Simulation summary

Formula  Space group  Case  Functional  Remark  Result
monoclinic HfO2  P21/c, No. 14  Sr_Hf–W_Hf center, charge -2, spin 1, about C1 symmetry, nucleus: Hf with 7 O at 2.04 to 2.24 Å, 3.39 Å from the atom with the most spin  HSE06  -  Voronoi spin population of the atom 0.006 electrons; integrated d spin density inside the atomic PAW sphere 0.005 electrons
4H-SiC  -  As_Si–B_C center, 4H polytype, charge +1, spin 1/2, on the quasi-cubic site of C and the quasi-cubic site of Si, about C1 symmetry, nucleus: Si with 3 C at 1.88 to 1.89 Å and 1 B at 1.93 Å, 1.93 Å from the atom with the most spin  HSE06  probably depends on the cell's size  Voronoi spin population of the atom 0.001 electrons; s-projected spin magnetization within the atom's PAW sphere -0.002 electrons; local p-channel spin population (PAW-sphere projection) -0.005 electrons; integrated d spin density inside the atomic PAW sphere 0.005 electrons